Calculated properties

4H-SiC (P63mc) with Sn on 6.25% of the C sites (3.0×10²¹ cm⁻³), periodic array of neutral dopants, site beside 4 Si (hexagonal), at the undoped r2SCAN lattice, site symmetry 3m, no spin-orbit coupling by TASK on r2SCAN geometries (remark: not checked against measurements; another form is close in energy, and other methods may prefer it; the doped cell is a semimetal) => computed mean energy of the lowest impurity band in the gap (above the valence band edge) 1.20 eV, computed bottom of the lowest impurity band in the gap (above the valence band edge) 0.78 eV, computed top of the lowest impurity band in the gap (above the valence band edge) 1.66 eV, filling of the lowest impurity band in the gap 100 %, share on Sn of the lowest impurity band in the gap 34 %, share on Sn's neighbors of the lowest impurity band in the gap 21 %
Te-doped 4H-SiC (P6₃mc, 3.0×10²¹ cm⁻³, 6.25% of C sites substituted), periodic array of neutral dopants, site beside 4 Si (hexagonal), at the undoped r2SCAN lattice, site symmetry 3m, no spin-orbit coupling by LAK on r2SCAN geometries (remark: not checked against measurements; another form is close in energy, and other methods may prefer it; the valence band edge is ill-defined) => computed mean energy of the lowest impurity band in the gap (above the valence band edge) 0.37 eV, computed bottom of the lowest impurity band in the gap (above the valence band edge) -0.59 eV, computed top of the lowest impurity band in the gap (above the valence band edge) 1.16 eV, filling of the lowest impurity band in the gap 100 %, share on Te of the lowest impurity band in the gap 38 %, share on Te's neighbors of the lowest impurity band in the gap 18 %
ZnO (hexagonal, P63mc) with 6.25% Se occupancy on the O site (2.6×10²¹ cm⁻³), periodic array of neutral dopants, at the undoped r2SCAN lattice, no spin-orbit coupling by HSE06 on r2SCAN geometries (remark: not checked against measurements; the valence band edge is ill-defined) => computed mean energy of the lowest impurity band in the gap (above the valence band edge) 0.32 eV, computed bottom of the lowest impurity band in the gap (above the valence band edge) 0.16 eV, computed top of the lowest impurity band in the gap (above the valence band edge) 0.96 eV, filling of the lowest impurity band in the gap 100 %, share on Se of the lowest impurity band in the gap 34 %, share on Se's neighbors of the lowest impurity band in the gap 21 %
4H-SiC (P63mc) with Ge on 6.25% of the C sites (3.0×10²¹ cm⁻³), periodic array of neutral dopants, site beside 4 Si (hexagonal), at the undoped r2SCAN lattice, site symmetry 3m, no spin-orbit coupling by TASK on r2SCAN geometries (remark: not checked against measurements; another form is close in energy, and other methods may prefer it; the valence band edge is ill-defined) => computed mean energy of the lowest impurity band in the gap (above the valence band edge) 0.21 eV, computed bottom of the lowest impurity band in the gap (above the valence band edge) -0.22 eV, computed top of the lowest impurity band in the gap (above the valence band edge) 1.60 eV, filling of the lowest impurity band in the gap 100 %, share on Ge of the lowest impurity band in the gap 30 %, share on Ge's neighbors of the lowest impurity band in the gap 21 %
3C-SiC (F-43m) with Sn on 3.12% of the C sites (1.5×10²¹ cm⁻³), periodic array of neutral dopants, at the undoped r2SCAN lattice, no spin-orbit coupling by TASK on r2SCAN geometries (remark: not checked against measurements; the valence band edge is ill-defined) => computed mean energy of the lowest impurity band in the gap (above the valence band edge) 0.57 eV, computed bottom of the lowest impurity band in the gap (above the valence band edge) 0.40 eV, computed top of the lowest impurity band in the gap (above the valence band edge) 1.11 eV, filling of the lowest impurity band in the gap 100 %, share on Sn of the lowest impurity band in the gap 34 %, share on Sn's neighbors of the lowest impurity band in the gap 21 %